First-principles data

compound, symmetry, method, result
C14H15ClO2, #4, r2SCAN+rVV10 shifted to the HSE06 gap, "direct absorption onset at α = 1 μm⁻¹ 5.02 eV; theoretical absorption onset relative to the band gap 0.10 eV; direct absorption onset at α = 10 μm⁻¹ 5.30 eV; linear absorption coefficient (direct transitions, 589 nm) 0.00 per μm; theoretical maximum power conversion efficiency of a 0.5 μm thick solar cell from direct absorption 0.0 %"
olivine-type lithium zinc iodide, -, r2SCAN shifted to the HSE06 gap + spin-orbit coupling, n_∞ 2.03; electronic part of the relative permittivity (ε_el) 4.11; index of refraction n for 589 nm light 2.09; long-wavelength birefringence 0.034; Δn(589 nm) 0.039; reciprocal dispersive power 22